DFT results

ruthenium (0001) bearing a complete H adlayer in the fcc positions, surface Ru atom (bonded to 2 H and 9 Ru; level with the adsorbate-free surface's top heavy atom) beside intact adsorbed CF2, coverage 0.99 × 10¹⁴ cm⁻² by r2SCAN on r2SCAN+rVV10 geometries (remark: at best metastable, as a reacted form is lower; a bond of the surface opens) => net Bader charge of the ruthenium atom in the ground state 0.19 e, Bader charge on Ru in the core-hole state, including the charge of the hole -0.12 e